Task: estimate the DFT (LDA) result for KCl₃ (potassium trichloride) [R3̄m, #166].
Answer: E_form -1.18 eV per atom